First-principles data

SrHo<sub>2</sub>S<sub>4</sub> [No. 62] by r2SCAN (remark: 4f levels left out) -> ∂E<sub>g</sub>/∂p -48.3 meV/GPa, calculated band gap volume deformation potential 3.15 eV, calculated derivative of the smallest direct gap with respect to ln V 3.15 eV, B 65.1 GPa
K<sub>2</sub>TlAs [No. 11] by r2SCAN+rVV10 -> ∂E<sub>g</sub>/∂p 62.2 meV/GPa, calculated band gap volume deformation potential -1.07 eV, calculated derivative of the smallest direct gap with respect to ln V -0.78 eV, B 17.3 GPa
pectolite (NaCa<sub>2</sub>Si<sub>3</sub>O<sub>8</sub>(OH)) by r2SCAN -> ∂E<sub>g</sub>/∂p 56.7 meV/GPa, calculated band gap volume deformation potential -5.16 eV, calculated derivative of the smallest direct gap with respect to ln V -5.09 eV, B 90.9 GPa
Ba8HfTi7O24 [I4mm] by r2SCAN -> ∂E<sub>g</sub>/∂p 12.3 meV/GPa, calculated band gap volume deformation potential -1.53 eV, B 124 GPa
MnCrAsO<sub>6</sub> [No. 102] by r2SCAN+U -> ∂E<sub>g</sub>/∂p 18.5 meV/GPa, calculated band gap volume deformation potential -4.45 eV, d ln μ/d ln V of the magnetic moment μ 0.42, B 240 GPa
CsN<sub>3</sub>O<sub>4</sub> [No. 29] by r2SCAN -> ∂E<sub>g</sub>/∂p -30.1 meV/GPa, calculated band gap volume deformation potential 0.42 eV, calculated derivative of the smallest direct gap with respect to ln V 0.40 eV, B 14.0 GPa
Mn2PtO6 [P321] by r2SCAN+U -> ∂E<sub>g</sub>/∂p 25.0 meV/GPa, calculated band gap volume deformation potential -5.53 eV, calculated derivative of the smallest direct gap with respect to ln V -5.41 eV, d ln μ/d ln V of the magnetic moment μ 0.83, B 222 GPa
CsMgAsO4 [R-3] by r2SCAN -> ∂E<sub>g</sub>/∂p 88.7 meV/GPa, calculated band gap volume deformation potential -4.05 eV, calculated derivative of the smallest direct gap with respect to ln V -4.33 eV, B 45.7 GPa